dissociation step *CC(O)CHC(C)O → *CC(O)CHCO + *C on the (111) facet of Mo; rev-vdW-DF2 (remark: this method missed its lab check); E_a from the adsorbed reactant 0.93 eV
oxygen atom transfer from adsorbed RuO(Me-amd) to the Ru(101̄1) surface leaving adsorbed Ru(Me-amd), Me-amd: N,N'-dimethylacetamidinate; r2SCAN+rVV10//rev-vdW-DF2 (remark: the same calculation in rev-vdW-DF2 missed its lab check); E_a from the adsorbed reactant 0.35 eV
elementary step AlH₂(N(CH₃)₃)* → AlH(N(CH₃)₃)* + H* over the Rh(111) slab; r2SCAN+rVV10//rev-vdW-DF2 (remark: the same calculation in rev-vdW-DF2 missed its lab check; the slab's lower magnetic state isn't used); E_a from the adsorbed reactant 0.06 eV